First-principles data

Compound	Symmetry	Case	Functional	Remark	Result
reaction Hf(CH3O)(MeCp)2(NH)* → Hf(MeCp)2(NH)* + CH3O* on Hf/N-terminated HfN(100)	-	-	harmonic transition-state theory on rev-vdW-DF2	this method missed its lab check on barriers; the barrier may be too low, as DFT didn't follow the whole path	log10 of the rate constant of the forward reaction in s⁻¹ at 200 °C -1.0; log10 of the rate constant of the forward reaction in s⁻¹ at 300 °C 1.4; log10 of the rate constant of the forward reaction in s⁻¹ at 400 °C 3.1
the reaction Co(Me-amd)2(g) + 8 N2O(g) → Co(s) + 4 CO2(g) + 4 HCN(g) + 7 H2(g) + 8 N2(g)	-	Me-amd: N,N'-dimethylacetamidinate	rev-vdW-DF2	this method missed its lab check, putting depositions too far uphill	electronic contribution to the reaction energy -11.48 eV; ΔG_rxn (200 °C, each gas at 1 bar) -22.59 eV; ΔG_rxn (300 °C, each gas at 1 bar) -24.47 eV; ΔG_rxn (400 °C, each gas at 1 bar) -26.39 eV
monoclinic HfO2	P21/c	interstitial P, charge +3	GGA-PBEsol	-	P–O distance (4th nearest O atom) 2.46 Å; k_stretch(P–O) for the 4th nearest O -0.8 eV/Å²
hexagonal La2O3	P-3m1	Sb on La's site, net spin 1 μB at charge +1 and 0 μB at charge 0	HISS	one charge is never the lowest (negative U); the host also self-traps holes; such barriers missed their lab check, and real ones can be far lower	height of the crossing point above the initial-state minimum in the configuration coordinate diagram, hole capture at q = 0 0.33 eV; Marcus barrier for hole capture in charge state 0 0.21 eV
Zn2SnO4	P4122	Er on Sn's site	HSE	the host's gap may be too narrow; not checked against measurements; 4f levels left out	(+/-) CTL above the VBM 0.78 eV; (+/-) CTL below the CBM 2.53 eV
amorphous multicomponent oxide with In, Ga and Zn cations in a mole ratio of 1:4:1	-	O atom (bonded to 3 Ga; 2.89 Å from the defect) at interstitial H (charge -1; as a hydroxyl; nearest metals Zn at 2.4 Å, Ga at 2.4 Å, Ga at 2.4 Å, Ga at 2.5 Å and Ga at 2.7 Å)	r²SCAN	not checked against measurements; a learned potential made the glass; metals trap two of the electrons, and in HSE06 such forms are almost never as stable as charge +1; includes a lasting rearrangement of the glass; without the cell's charged background, about 0.2 eV higher per unit of positive charge; with the core hole its sign may differ	O 1s XPS binding energy shift (initial-state approximation) referenced to the mean of all O sites in the defect-free film -0.25 eV; ΔE_B(O 1s, initial state) with respect to the same site in the defect-free cell -0.53 eV
silicon-doped cubic SrTiO3 (space group Pm-3m), 12.5% Ti-site substitution, 2.1×10²¹ cm⁻³	-	periodic array of neutral dopants, at the undoped r2SCAN lattice, no spin-orbit coupling	TASK on r²SCAN geometries	not checked against measurements	calculated host E_g without dopants 2.708 eV
rutile GeO2	P42/mnm	Sc(Ge), in its lowest form at each charge	HSE	the supercell may bias an open shell's anisotropy; not checked against measurements	strain derivative of the formation energy in charge state 0 under tensile biaxial strain in the (001) plane -160 meV/%; slope of defect formation energy vs. axial tensile strain, uniaxial stress in the [100] direction, q = 0 -44 meV/%
single Ru adatom on bare rutile TiO2(110)	-	unreacted with the surface	HSE06+D3(BJ)//r²SCAN+rVV10	the same calculation in r2SCAN+rVV10 missed its lab check; the intact adatom is only metastable; depends on the slab's thickness	single-atom adsorption strength relative to the gas-phase atom (higher = more strongly bound) 2.30 eV
amorphous oxide of In and Ga in the atomic ratio 1:2	-	O atom (bonded to 1 In and 2 Ga at 1.87 to 2.11 Å), defect-free, quenched sample 3	HSE06 on r²SCAN geometries	such values missed their lab check; a learned potential made the glass	¹⁷O quadrupole coupling constant (C_Q) 6.32 MHz
SiF2I* → SiF2* + I* on Co/Si-terminated CoSi2(110)	-	-	rev-vdW-DF2	not checked against measurements	reaction energy for separately adsorbed reactants and products 0.07 eV
gaseous AsH2(NHtBu)	-	name: (tert-butylamino)arsine	G0W0@ωB97X-D3(BJ)//ωB97X-D3(BJ)	-	electron binding energy of occupied level 7, numbered downward from the highest with degenerate levels taken together 13.3 eV; electron binding energy of occupied level 8, numbered downward from the highest with degenerate levels taken together 14.1 eV; electron binding energy of occupied level 9, numbered downward from the highest with degenerate levels taken together 14.4 eV; electron binding energy of occupied level 10, numbered downward from the highest with degenerate levels taken together 15.3 eV; electron binding energy of occupied level 11, numbered downward from the highest with degenerate levels taken together 16.1 eV; electron binding energy of occupied level 12, numbered downward from the highest with degenerate levels taken together 18.3 eV
amorphous multicomponent oxide with In, Ga and Zn cations in a mole ratio of 1:1:2	-	Zn atom (bonded to 4 O at 1.87 to 2.07 Å), defect-free, quenched sample 8	r²SCAN	such values missed their lab check; a learned potential made the glass	nuclear quadrupole coupling constant C_Q of ⁶⁷Zn -24.5 MHz; quadrupolar asymmetry 0.53
the reaction SiHF* → SiH* + F* on Pt(111)	-	-	harmonic transition-state theory on RPBE//rev-vdW-DF2	the saddle has no imaginary mode on a rigid slab	log10 of the rate constant of the forward reaction in s⁻¹ at 200 °C -7.8; log10 of the rate constant of the forward reaction in s⁻¹ at 300 °C -4.3; log10 of the rate constant of the forward reaction in s⁻¹ at 400 °C -1.8; log10 of the reverse rate constant in s⁻¹ at 300 °C, per site at unit coverages 10.5
bilayer of α-In2Se3-type Ga2Te3 (fourfold side down) on α-In2Se3-type Ga2Te3 (fourfold side up) in AcBbA CbBaC stacking	-	sites lettered from the bottom, anions in capitals	HSE06-D3(BJ) on r²SCAN+rVV10 geometries	not checked against measurements; a layer's own planes slip at some shifts, so it may keep its form only by symmetry; sensitive to the layer spacing, which this method didn't relax	energy relative to AcBbA BaAcB stacking -13.72 meV per unit cell
clean Si(111) (2×2) reconstructed with adatoms	-	reaction GeCl4(g) → GeCl3* + Cl* (dissociative adsorption; GeCl3 goes to the Si rest atom and Cl to the Si adatom) at an adatom and the nearest rest atom (bare Si and bare Si), 1.54 nm² cell	rev-vdW-DF2//r²SCAN+rVV10	not checked against measurements	energy of adsorption of the unreacted species (exothermic taken as negative) -0.98 eV; energy of reaction from isolated reactants to product -2.93 eV
a free-standing (10-10) film of 10 cation layers cut from α (corundum, R-3c) Ga2O3	-	indexed on a 5.0 × 5.0 × 13.4 Å cell, with 3 H2O taken up on each face per 67 Å² cell	r²SCAN+rVV10	not checked against measurements	formation energy relative to the bulk β (C2/m) phase and gas-phase H2O at 0 K 140.6 meV per cation; energy of the bulk phase the film was cut from, relative to β (C2/m) -1.3 meV per cation
dissociation of MoO2Br2* into MoOBr2* and O* on the Si-terminated Mo3Si(110) surface precovered with 8.9 Si atoms/nm²	-	1.35 nm² cell	harmonic transition-state theory on RPBE//rev-vdW-DF2	may be too fast, as any rise to the separated fragments isn't counted	log10 of the rate constant of the forward reaction in s⁻¹ at 200 °C 10.9; log10 of the rate constant of the forward reaction in s⁻¹ at 300 °C 11.2; log10 of the rate constant of the forward reaction in s⁻¹ at 400 °C 11.5; log10 of the reaction probability per gas-surface collision at 300 °C -0.2
CH3N(CH2)CH2CH2N(CH3)CH3/NiAl(100) (Al-terminated)	-	-	optB88-vdW//rev-vdW-DF2	the same calculation in rev-vdW-DF2 missed its lab check	ΔE_f (vs. CH4(g), NH3(g), H2(g)) 3.71 eV
surface reaction AlCl4* → AlCl3* + Cl* on aluminum-terminated D023-ZrAl3(110)	-	-	RPBE//rev-vdW-DF2	no saddle was found on the path	maximum energy along the proposed reaction path, relative to the adsorbed reactant 0.00 eV
an S vacancy with added F near the interface of amorphous SiO2 on monolayer MoS2	-	1.5 Å into the monolayer MoS2 from interface 1	HSE06+D3(BJ)	one site in one model; not checked against measurements	passivation reaction energy (negative if exothermic) exchanging atoms with F2 molecules at a Fermi level at mid-gap of monolayer MoS2 -3.51 eV; passivation reaction energy (negative if exothermic) from HF, releasing 1/2 H2 (Fermi level at mid-gap of monolayer MoS2) -0.61 eV
Si3Ge (P-4m2) with Mn on 6.25% of the Ge sites (7.5×10²⁰ cm⁻³)	-	ordered alloy, periodic array of neutral dopants, at the undoped r2SCAN lattice, no spin-orbit coupling	HSE06 on r²SCAN geometries	not checked against measurements; its carriers are neither clearly free nor bound	spin-down (minority) shift on doping of the lowest branch of the split conduction band edge 0.009 eV; spectral weight of the lowest component of the split conduction band minimum in the minority-spin channel 75 %; ΔE on doping, 2nd-lowest split CBM level (minority spin) 0.315 eV; spectral weight of the second-lowest CBM-derived level (minority spin) 18 %
clean Y2O3(111) slab with the bixbyite structure	-	ligand transfer O* + NbCl5 → O-NbCl4* + Cl*, which hands Cl to a top Y atom (originally bonded to 5 O), 1.94 nm² cell	HSE06-D3(BJ)//r²SCAN+rVV10	not checked against measurements; the ligand ends on another atom	E(product) − E(separated reactants) -4.66 eV; energy change of reaction from isolated reactants to product, best site found -5.26 eV
reactant complex (RC) for the ligand-exchange reaction ZnCl2 + SiH2I2 → ZnClI + SiH2ClI in the gas phase	-	singlet	PBE0-D3(BJ)//ωB97X-D3(BJ)	not checked against measurements	enthalpy at 298 K with respect to the infinitely separated reactants -31.8 kJ/mol